* Zr8Sn15TcO47F in P1, (011) surface: DFT-r2SCAN surface energy per unit area 1.18 J/m2
* (0001) Cs3Cu3Sb2O8 surface in R-3m: DFT-r2SCAN (remark: may be polar) surface energy per unit area 0.56 J/m2
* (11-1) Cu2AuO4 surface in C2/c: r2SCAN+U+rVV10 surface energy per unit area 1.30 J/m2
* (320) AlBN2 surface in Pna21: DFT-r2SCAN surface energy per unit area 1.73 J/m2